{"compound": "Ge(100)-2×1 surface saturated with H–Ge–Ge–OH dimers, all oriented the same way within a row", "system": "surface Ge atom (bonded to 3 Ge, and to Cl of the adsorbate; 1.7 Å below the adsorbate-free surface's top heavy atom) beside reacted Cl2 (split into Cl (on Ge) and Cl (with no bond to the surface)), 0.78 nm⁻² coverage", "method": "PBEsol ΔSCF on r2SCAN+rVV10 geometries", "remark": "a 3p hole stands in for the 3d one; other products may be lower", "Ge 3d5/2 binding energy (referenced to the vacuum level of the adsorbate-free surface, calibrated to one measured line) [eV]": 34.34, "binding energy offset of the germanium 3d5/2 photoemission peak from the substrate's own peak [eV]": 0.47}